Calculations on a Zr atom (bonded to 6 O at 1.94 to 2.64 Å; 2.1 Å from the defect's centre; 4.6 Å into the amorphous ZrO2 from the interface) at an O vacancy (charge +1; spin moment 1 μB; 5.7 Å into the amorphous ZrO2 from the interface) in a stack of amorphous ZrO2 on amorphous Al2O3 with HSE (remark: one small model of the interface) yield an intrinsic-atomic-orbital (IAO) charge of Zr (ground state) of 1.48 e.